compound; case; functional; remark; equilibrium charge state with E_F = E_VBM of GaN [e]; thermodynamically stable charge state at E_F = E_CBM in GaN [e]
near-interface V_N–Cl defect in the SiO2/GaN(1-100) stack; z = 0.5 Å into GaN, with z = 0 at interface 1; r²SCAN; "one site in one model; shallow levels aren't counted; includes a wider rearrangement of the stack; its depth differs with its charge"; 2; 0.00
an N vacancy with added H near the interface of Si3N4 on the polar faces of GaN; 1.4 Å into the amorphous Si3N4 from interface 2, the N face, (000-1), of GaN against Si3N4; HSE06; "one site in one model; shallow levels aren't counted; the passivant doesn't stay bonded at the defect; its depth differs with its charge"; 2; 0.00
Al-vacancy defect near the interface of pseudomorphically strained Al0.5Ga0.5N on GaN(0001); 1.6 Å from interface 1 toward the Al0.5Ga0.5N interior, Ga-face ((0001)) GaN abutting Al0.5Ga0.5N, 4 N neighbour shell; HISS; "one site in one model; shallow levels aren't counted; the defect moves or rebonds away from this site; a broken-symmetry spin state"; 4; -3
oxygen vacancy near the interface of (0001)-oriented GaN with Al2SiO5; depth 3.3 Å in a-Al2SiO5 from interface 1 (Ga-face GaN (0001) against Al2SiO5), site coordinated by 2 Al and 1 Si; HSE06; "one site in one model; shallow levels aren't counted; includes a wider rearrangement of the stack; a lower structure may be missing"; 2; 0.00
vacant Ga site near the interface of pseudomorphic Al0.25Ga0.75N on GaN(0001); 6.2 Å deep in GaN from interface 1, the Ga-polar (0001) face of GaN in contact with Al0.25Ga0.75N, 4-fold N coordinated; r²SCAN; "one site in one model; shallow levels aren't counted; the defect moves or rebonds away from this site"; 3; -3
N vacancy with added OH near the interface of Al2O3 on GaN(0001); Al2O3/GaN interface 1, gallium-polar (0001) orientation of the GaN, 1.5 Å into the GaN; TASK; "one site in one model; shallow levels aren't counted; the passivant doesn't stay bonded at the defect"; 2; 0.00